Simulation summary

At the PBEsol level, O(C) (site 2 of 4) in Hf₅Ti₂C₇ [P1̄, no. 2] (substitution level 1/14) shows an electronic density of states near the Fermi level (within about 0.4 eV) of 0.172 states/eV per atom. At the PBEsol level, neutral V(Co) (16-fold site) in ZrCo₅ [F4̄3m, no. 216] (24-atom simulation cell) shows an electronic density of states near the Fermi level (within about 0.4 eV) of 1.379 states/eV per atom, a spin polarisation in the vicinity of the Fermi level of -59.41 %, a net spin magnetic moment per cell of 22.82 μ_B and a largest local spin magnetic moment μ_spin of 1.685 μ_B. According to rVV10, neutral Ru(Se) (site 1 of 4) in Ta₃RuSe₈ [Cm, no. 8] (24-atom simulation cell) (remark: doubtful: it relaxed to a cell whose proportions differ from the given one's by over 8%) has an electronic density of states near the Fermi level (within about 0.4 eV) of 0.612 states/eV per atom. At the r²SCAN+SOC level, Mo substituting for Hf (next to 3 C and 3 N) in Hf2ZrC2N [P3m1] (1 in 8) shows an electronic density of states near the Fermi level (within about 0.4 eV) of 0.243 states/eV per atom.